Simulation summary

an (010)-oriented 180° domain boundary in polar orthorhombic Hf0.5Zr0.5O2, space group Pca2_1 (with the tetragonal pattern reversed and the polar layers in register, which is locally Pbca, cations ordered in planes that alternate along c, at -3% biaxial strain across the polar axis) was studied in r2SCAN+rVV10 (remark: not checked against measurements), where its wall energy equals -90.6 mJ/m², its barrier for the whole wall to move one step (with oxygen crossing the cation plane) equals 163.9 mJ/m², its field that removes the barrier for the whole wall to move at 0 K (with oxygen crossing the cation plane) equals 12 MV/cm, its change in polarization across the wall (with oxygen crossing the cation plane) equals 130.0 μC/cm² and its expansion across the wall equals -4 pm.